* TeO2 (C2/c), +1.5% shear strain between [100] and [010]: r2SCAN+D3(BJ) computed energy gap 3.0 eV [measured: unstrained TeO2 (amorphous): optical gap 3.44 eV]
* monoclinic SbS2 (No. 12): rev-vdW-DF2 computed energy gap 0.6 eV